{"compound": "hexagonal palladium monotelluride", "space_group": "P63mc", "method": "HSE06 hybrid DFT", "remark": "doubtful: it relaxed to a cell whose proportions differ from the given one's by over 8%", "formation energy [eV/atom]": -0.23, "experimental value": "PdTe (kotulskite, P63/mmc): formation enthalpy = -37.7 kJ/mol (298.15 K)"}
{"compound": "trigonal InAl5P3Sb3", "space_group": "P3m1", "method": "WC", "remark": "doubtful: it includes the strain energy of another functional's geometry", "formation energy [eV/atom]": -0.24}
{"compound": "hexagonal NbRuCo", "space_group": "P63/mmc", "method": "r2SCAN meta-GGA", "formation energy [eV/atom]": -0.18}
{"compound": "cubic LiZrIrSi", "space_group": "F-43m", "method": "RPA@r2SCAN", "remark": "doubtful: it includes the strain energy of another functional's geometry", "formation energy [eV/atom]": -0.81}
{"compound": "rhombohedral In2Ga5As7", "space_group": "R3m", "method": "r2SCAN meta-GGA", "formation energy [eV/atom]": -0.41}
{"compound": "trigonal Ga3TiSn2N2", "space_group": "P3m1", "method": "RPA@r2SCAN", "formation energy [eV/atom]": -0.13}
{"compound": "Sn6AlGa2N3", "space_group": "C2/m", "method": "DFT (PBEsol)", "formation energy [eV/atom]": 0.27}
{"compound": "GaFeTa2O8", "space_group": "Cm", "method": "HSE06 hybrid DFT", "formation energy [eV/atom]": -2.52}
{"compound": "monoclinic Cd5Mg3S7Te", "space_group": "Cm", "method": "r2SCAN meta-GGA", "formation energy [eV/atom]": -1.06}
{"compound": "tetragonal Hf4NiAs", "space_group": "P4/mcc", "method": "r2SCAN meta-GGA", "formation energy [eV/atom]": -0.59}
{"compound": "Co4AgFe", "space_group": "Pmm2", "method": "DFT (PBEsol)", "formation energy [eV/atom]": 0.19}
{"compound": "monoclinic Ga2Te2ClBr", "space_group": "Cm", "method": "rVV10", "formation energy [eV/atom]": -0.68}